Li₂CuMgF₆ (space group P1) by r²SCAN shifted to the HSE06 gap => refractive index for 589 nm light polarised at an angle of 63° to the a-axis 1.39, 589 nm refractive index for polarization 8° off the c-axis 1.42, refractive index for 589 nm light polarised at an angle of 28° to the a-axis 1.43
TiCoRuAl (space group F-43m) by DFT-r2SCAN => energy above the hull (EAH) 0.0 meV/atom, E_coh 5.57 eV/atom, crystal density 7.53 g/cm³
Ba₃SrZn₂ (space group P4/mmm) by DFT-r2SCAN => plasma frequency 2.61 eV, square root of the mean-square Fermi velocity 3.81 ×10⁵ m/s, interconnect figure of merit ρλ 29.1 ×10⁻¹⁶ Ω m², lowest Drude plasma frequency 1.97 eV, maximum Drude plasma frequency 2.88 eV, electrical resistivity times electron mean free path (ρ·λ) for transport along the best axis 24.0 ×10⁻¹⁶ Ω m²
Nb₃Ga₂C (space group P4₁32) by DFT-r2SCAN => imaginary dielectric function ε_2 (interband only) at 3 eV 18, imaginary dielectric function ε_2 (interband only) at 5 eV 14
FeCoP (space group Pnma) by DFT-r2SCAN => magnetization 0.78 T, spin polarization P at the Fermi energy -42 %
BaCaPtGa (space group Amm2) by DFT-r2SCAN => perceptual lightness L* 76, CIE 1976 a* coordinate -2, b* 3, chroma (C*_ab) 4
C₁₆H₈Cl₃Cu₂N₄S₄Se₄ (space group P-1) by r²SCAN+rVV10 => PDOS(E_F) of copper 3d orbitals per eV per atom of Cu 1.07, PDOS(E_F) of carbon 2p orbitals per eV per atom of C 0.058, PDOS(E_F) of nitrogen 2p orbitals per eV per atom of N 0.077, PDOS(E_F) of hydrogen 1s orbitals per eV per atom of H 0.001, PDOS(E_F) of selenium 4p orbitals per eV per atom of Se 0.14, PDOS(E_F) of sulfur 3p orbitals per eV per atom of S 0.25
CoNi2CuAl4 (space group R-3m) by DFT-r2SCAN => ρλ along the worst axis 37.6 ×10⁻¹⁶ Ω m²